Computed values

Compound  Symmetry  System  measured  Method  Remark  Result
Y<sub>2</sub>ScNi<sub>9</sub>  R-3m  at 1.5 gigapascals  -  GGA-PBEsol  -  density of states within about 0.4 eV of the Fermi level 0.989 states/eV per atom; spin polarisation near the Fermi level -3.88 %; largest spin moment on one atom 0.058 μB
ZrCo<sub>2</sub>Si<sub>2</sub>  I4/mmm  -  -  HSE  -  density of states within about 0.4 eV of the Fermi level 0.297 states/eV per atom
La<sub>3</sub>ScAl<sub>5</sub>Ga<sub>6</sub>  F222  -  -  r²SCAN  -  density of states within about 0.4 eV of the Fermi level 0.430 states/eV per atom
In3N2Sb  P31m  -  -  SCAN  -  density of states within about 0.4 eV of the Fermi level 0.205 states/eV per atom
WTiO<sub>4</sub>  I4<sub>1</sub>md  -  -  GGA-PBEsol  doubtful: the average over energy may be far from the value at the Fermi level itself, and can even change the other way  density of states within about 0.4 eV of the Fermi level 0.516 states/eV per atom
RuNi<sub>6</sub>Cu<sub>5</sub>  Immm  -  -  GGA-PBEsol  -  density of states within about 0.4 eV of the Fermi level 1.155 states/eV per atom; spin polarisation near the Fermi level -15.84 %; largest spin moment on one atom 0.765 μB
Nb<sub>8</sub>Te<sub>3</sub>  R-3m  -  -  rev-vdW-DF2  -  density of states within about 0.4 eV of the Fermi level 1.038 states/eV per atom
Sb<sub>3</sub>Al<sub>5</sub>N<sub>7</sub>P  P3m1  -  -  GGA-PBEsol  -  density of states within about 0.4 eV of the Fermi level 0.282 states/eV per atom
AgSi<sub>2</sub>Bi<sub>2</sub>As  Cc  -  -  GGA-PBEsol  -  density of states within about 0.4 eV of the Fermi level 0.241 states/eV per atom
NbW<sub>2</sub>MoS<sub>8</sub>  P3m1  +2.4% strain applied along the [1-100] axis  -  r2SCAN+rVV10  -  density of states within about 0.4 eV of the Fermi level 0.195 states/eV per atom; energy relative to the unstrained cell 6.600 meV/atom; uniaxial stress, positive in tension 4.796 GPa
magnetite (triiron tetraoxide)  -  +1% strain applied along the [110] axis  unstrained Fe3O4 (Fd-3m): ordered moment 3.6 μB (single crystal, for Fe, 298 K, B (octahedral) site, possibly 1.2% Ti, room temperature uncertain)  GGA-PBEsol  -  density of states within about 0.4 eV of the Fermi level 0.508 states/eV per atom; spin polarisation near the Fermi level -67.54 %; largest spin moment on one atom 3.495 μB; energy relative to the unstrained cell 0.465 meV/atom; uniaxial stress, positive in tension 1.572 GPa
Pd<sub>3</sub>Pt<sub>3</sub>Si<sub>8</sub>  P2/m  same cell size and shape as Pd<sub>3</sub>Pt<sub>3</sub>Ge<sub>8</sub>  -  r2SCAN+rVV10  doubtful: the cells may differ in a second way, such as a distortion that only some of them made, so their differences needn't come from the stated change  density of states within about 0.4 eV of the Fermi level 0.331 states/eV per atom